AuInBi [P6_3mc] by rev-vdW-DF2 (remark: doubtful: it includes the strain energy of another functional's geometry) => enthalpy of formation 0.0 eV per atom
rock salt niobium monocarbide, indium on the niobium site, 1 in 16 by PBEsol+DMFT => maximum long-time d-shell magnetic moment in the paramagnetic phase 0.083 μB, maximum instantaneous local moment of a d shell 1.655 μB
Ni5Al3 [Cmmm], silver on the nickel site (next to 6 Al and 7 Ni), 1 in 20 by DFT (r2SCAN) => a-axis lattice constant 6.642 Å, lattice parameter b 7.451 Å, cell parameter along the c axis 3.746 Å, mean distance between the dopant and its 13 nearest neighbours 2.647 Å, ΔV_atom/V_atom 2.176 %
Ba2Mg4Sn3Sb [P-4m2], silicon on the antimony site, 1 in 4 by BEEF-vdW (remark: doubtful: it includes the strain energy of another functional's geometry) => energy of substitution 1.0 eV
InGa4Al3Se8 [P3m1], zinc on the aluminum site (site 1 of 3), 1 in 12 by rVV10 => energy of substitution 0.7 eV
VPd12 [Im-3], gold on the palladium site, 1 in 24 by hybrid DFT (HSE06) => mean density of states in a window of roughly ±0.4 eV centred on EF 0.776 states/eV per atom
Y2CuTe(010) surface [Cmcm], 11.2 Å film by WC (remark: doubtful: it includes the strain energy of another functional's geometry) => surface energy σ 0.4 J/m²
PdNi3GeSi3 [R3], neutral Ni vacancy, 32-atom cell, from the pure elements by MACE-MPA-0 (machine-learned potential) => formation enthalpy 1.0 eV
TiVO3 [R3c] by OFR2 (remark: not the ground state) => largest on-site spin moment 2.213 μB
LaY4Al2, film with its surfaces parallel to the (11-20) planes, about 8 Å thick (on the ordered crystal's own axes) by DFT (PBEsol) => mean density of states in a window of roughly ±0.2 eV centred on EF 1.295 states/eV per atom
TaRhNi4 [F-43m], neutral Ni vacancy, 24-atom cell by BLYP => mean density of states in a window of roughly ±0.4 eV centred on EF 1.200 states/eV per atom
SrNi2F6(11-20) surface [P-31m], 5.2 Å film by r2SCAN+rVV10 (remark: doubtful: it includes the strain energy of another functional's geometry) => surface energy σ 0.8 J/m²
Sb4SeSTe4 [Pm] by SCAN0 (remark: doubtful: it includes the strain energy of another functional's geometry) => alloy formation enthalpy from the P2/m parent compounds Sb2SeTe2 and Sb2STe2 -0.601 meV/atom
LiCoPO4 [C2/c], neutral O vacancy (3-fold site), 42-atom cell, from the pure elements by DFT (r2SCAN) => formation enthalpy 4.8 eV
ScZr2Ni2 [P4/mbm] by MACE-MPA-0 (machine-learned potential) => lowest optical-branch frequency at the BZ center (negative for an imaginary mode) 29.85 cm⁻¹
CaMnCl6 [C2], sheet, 1 layer by r2SCAN+rVV10 => net magnetic moment μ 0.4 μB/atom